Computed values

formula & symmetry & case & functional & result \\
\hline
tetragonal Mg$_2$Zr$_2$NiPdIn$_2$ & P$\bar{4}$m2, no. 115 & - & SevenNet-l3i5 (machine-learned potential) & minimum optical phonon frequency ω$_{min}$ at the Γ point (imaginary modes negative) -33.13 cm-1 \\
Mg2Ti2Ir2InAl & P-4m2 & +1% biaxial strain in the (001) plane & MVS & orientationally averaged effective hole mass (harmonic average) 0.685 m_e; median energy of optical transitions 2.784 eV \\